DFT results

α-cristobalite SiO2(101) with 4.9 Q³ silanols/nm², O atom (in C9H17N2O3Zr; bonded to 2 O) of the adsorbed product of the step O-Zr(C5H5)(NMe2)2* + O3 → O-Zr(C5H5)(NMe2)(NMeCH2-OOOH)* (earlier: ZrCp(NMe2)3 binds at O-H and loses NMe2 as HNMe2), surface coverage 0.61 nm⁻² by r2SCAN on r2SCAN+rVV10 geometries (remark: the product may have lower forms) → O Bader charge (ground state) -0.06 e